First-principles data

hexagonal In2MgP2 [P6_3/mmc], T = 300 K / r²SCAN / force from third-order IFCs as % of that from second-order IFCs at classical thermal displacements: 21 / percentage contribution of four-phonon processes to the scattering of heat-carrying phonons: 9 / off-diagonal contribution to lattice thermal conductivity in percent: 8
NaC3H2O3N3·H2O [P-1], electrons / HSE06 + SOC (remark: The electrons are so heavy that they may hop rather than move in bands, which the calculation assumes) / thermoelectric power (TEP) at room temperature with doping of 1e+18 per cubic centimetre: -687 uV/K / thermoelectric power (TEP) at room temperature with doping of 1e+19 per cubic centimetre: -489 uV/K / thermoelectric power (TEP) at room temperature with doping of 1e+20 per cubic centimetre: -290 uV/K / thermoelectric power (TEP) at room temperature with doping of 1e+21 per cubic centimetre: -88 uV/K